Calculated properties

When a (001) film of TiSi (about 10 Å thick, with C for the outermost Si) is calculated with GGA-PBE, the density of states within about 0.2 eV of the Fermi level is 0.717 states/eV per atom.
When BiSbS2Br2 (Pmn2_1) is calculated with PET-OMat-S+D3(BJ) (machine-learned potential), the shear modulus (Hill average) is 14.05 GPa, the Young's modulus (Hill average) is 35.45 GPa, the highest zone-centre vibration of the computed cell is 316.0 cm⁻¹, the energy of mixing from SbSBr and BiSBr in the Pnma structure is -1.984 meV/atom and the Poisson's ratio (Hill average) is 0.261.
When SnSTe (P3m1) is calculated with r2SCAN+rVV10, the density of states within about 0.2 eV of the Fermi level is 0.231 states/eV per atom.
When the Ge2N2O(010) surface (Cmc2_1) (5.8 Å slab) is calculated with GGA-PBE, the ionization potential is 6.40 eV.
We ran rev-vdW-DF2 on the CoWP(010) surface (Pnma) (3.7 Å slab) (remark: doubtful: it includes the strain energy of another functional's geometry) and found that its surface energy is 2.61 J/m2.
We ran LDA+U on a substitutional Cu impurity at the Ca site (6-fold site) in Ca2AsCl (P3m1) (biaxially strained by +1.5% in the ordered crystal's own (0001) plane, 1 out of 18) and found that its largest spin moment on one atom is 0.076 μB.
When Hf2Sn2PtSe10 (P3m1) is calculated with rev-vdW-DF2, the lattice constant a is 3.787 Å.
We ran GGA-PBE on the AgBiAsI(11-20) surface (R3m) (8.3 Å slab) (remark: doubtful: the cells may differ in a second way, such as a distortion that only some of them made, so their differences needn't come from the stated change) and found that its surface energy is 0.16 J/m2.
We ran SCAN on hexagonal NbB2 and found that its density of states within about 0.4 eV of the Fermi level is 0.317 states/eV per atom.
When SnGeO4 (P2_1/c) is calculated with HSE03, the calculated band gap is 2.63 eV.
When a 2D form of 4Ha-NbSe2 (4-layer slab) is calculated with rev-vdW-DF2 (remark: doubtful: the k-mesh, or the interpolation on it, may be too coarse), the cleavage energy is 0.44 J/m2.
We ran optB88-vdW on C54 TiGe2 (Fddd) and found that its density of states within about 0.2 eV of the Fermi level is 0.356 states/eV per atom.
We ran RPBE on the (10-10) surface of hcp Co (P63/mmc) (8.5 Å film) and found that its density of states within about 0.2 eV of the Fermi level is 0.941 states/eV per atom, its spin polarisation near the Fermi level is -68.27 % and its largest spin moment on one atom is 1.790 μB.
We ran GGA-PBE on BaPbZr2O6 (Amm2) and found that its calculated widest gap near the Fermi level is 3.358 eV and its calculated gap between filled and empty levels is 3.358 eV.
When TaVH (Cm) is calculated with GGA-PBEsol, the lattice constant a is 4.602 Å, the lattice constant b is 3.222 Å, the lattice constant c is 4.481 Å, the density is 11.64 g/cm³, the mean distance to the nearest neighbour is 1.829 Å and the β of the conventional cell is 90.19 °.
When a substitutional In impurity at the Sn site (next to 4 S and 2 Te) in Sn2S3Te (Ima2) (substitution level 1/8) is calculated with LDA (remark: doubtful: it includes the strain energy of another functional's geometry), the substitution energy is -0.28 eV.
We ran HSEsol on the AlB2N3(100) surface (Imm2) (8.2 Å slab) and found that its electron affinity is 2.89 eV.
When a neutral Bi-on-Sn antisite in Cu2SnBi (P-6m2) (32-atom cell) is calculated with GGA-PBEsol, the density of states within about 0.4 eV of the Fermi level is 0.366 states/eV per atom.
We ran GGA-PBEsol on a substitutional Cu impurity at the Zr site in HfSnZr2O6S2 (Fmm2) (substitution level 1/4) and found that its mean distance from the doped site to its 4 nearest neighbours is 2.145 Å and its change in volume per atom is 7.065 %.
We ran rev-vdW-DF2 on the D019 WIr3(0001) surface (P6_3/mmc) (6.6 Å slab) (remark: doubtful: it includes the strain energy of another functional's geometry) and found that its surface energy is 3.06 J/m2.
We ran r²SCAN on a neutral Sb interstitial in InGaAsSb (R3m) (52-atom cell, from the pure elements) (remark: doubtful: it includes the strain energy of another functional's geometry) and found that its formation energy is 3.11 eV.
When the L12 MnPt3(111) surface (9.1 Å slab) is calculated with r²SCAN, the density of states within about 0.2 eV of the Fermi level is 0.867 states/eV per atom, the spin polarisation near the Fermi level is -10.54 % and the largest spin moment on one atom is 4.264 μB.
We ran r²SCAN on the CuPt-type InGaP2(11-20) surface (8.0 Å slab) and found that its calculated band gap is 1.63 eV. When bulk InGaP2 (CuPt-ordered, R3m) is measured, the band gap is 1.8 eV (298 K, spontaneously ordered sample, approximate value).
When a neutral In vacancy defect (2-fold site) in KCo2In9 (P6/mmm) (24-atom supercell, elemental reference states) is calculated with r²SCAN, the formation energy is 1.90 eV.
When WTaSi4 (Cmmm) is calculated with GGA-PBEsol (remark: doubtful: it includes the strain energy of another functional's geometry), the formation energy is -0.47 eV/atom.
When the Mg2ZnO3(100) surface (P2_1/m) (5.1 Å slab) is calculated with LDA, the surface energy is 2.63 J/m2.
We ran r2SCAN+SOC on the W3Ge2Si4(100) surface (C2/m) (6.0 Å slab) (remark: doubtful: it includes the strain energy of another functional's geometry) and found that its surface energy is 2.43 J/m2.
We ran GGA-PBE on the (11-20) surface of Cd2Zn3S3Se2 (R3m) (7.9 Å film) and found that its ionization potential is 5.95 eV.
We ran GGA-PBEsol on a sheet of W2MoReSeS7 and found that its formation energy is -0.74 eV/atom.
We ran PET-OMAD-S (machine-learned potential) on the AlIn5As6(010) surface (Cm) (6.4 Å slab) and found that its surface energy is 0.56 J/m2.
We ran GGA-PBE on SrCaHf2O4F4 (Pm) (remark: doubtful) and found that its hole mass (harmonic mean over directions) is 6.088 m_e.
We ran r2SCAN+rVV10 on a substitutional Pb impurity at the In site in a sheet of InGaSe2 (substitution level 1/8) and found that its net spin moment of the cell is 1 μB and its largest spin moment on one atom is 0.145 μB.